DFT results

Compound  Symmetry  Method  Remark  Theoretical density [g/cm3]
orthorhombic Tm<sub>3</sub>Cu<sub>4</sub>Sn<sub>4</sub>  Immm  r2SCAN  -  9.35
SrCo2N2  Ibam  r2SCAN  elastically unstable  5.17
tetragonal AgBi<sub>2</sub>CuO<sub>2</sub>S<sub>2</sub>  P-4m2  r2SCAN  -  8.37
BaNiRhSb2  I-4m2  r2SCAN  -  7.48
rhombohedral CuPt<sub>4</sub>S<sub>8</sub>  R-3m  r2SCAN  -  7.37
rhombohedral In<sub>3</sub>Al<sub>2</sub>F<sub>9</sub>  R-3c  r2SCAN  -  4.26
orthorhombic La<sub>5</sub>Co<sub>2</sub>Al<sub>3</sub>  Cmcm  r2SCAN  elastically unstable  5.82
trigonal Ba<sub>3</sub>Pd<sub>4</sub>Bi<sub>2</sub>Sb<sub>2</sub>  P-3m1  r²SCAN+rVV10  -  7.69
tetragonal Rb<sub>2</sub>CuCl<sub>7</sub>  I4/mmm  r²SCAN+rVV10  elastically unstable  2.96
Sr2MgTeO6  C2/m  r2SCAN  -  5.65
tetragonal Ba<sub>2</sub>Au<sub>4</sub>GeSb<sub>3</sub>  P-4m2  r²SCAN+rVV10  -  9.83
tetragonal Ca<sub>5</sub>Sb<sub>3</sub>O  I4/mcm  r²SCAN+rVV10  elastically unstable  4.01
trigonal BiPdTeO<sub>6</sub>  P-31c  r2SCAN  -  7.42
tetragonal NiRhO<sub>4</sub>  I4<sub>1</sub>md  r²SCAN+U  -  6.36
rhombohedral Ag<sub>7</sub>SiF<sub>12</sub>  R-3  r2SCAN  -  5.79
Zn2NiTeO6  C2/c  r²SCAN+U  elastically unstable  6.32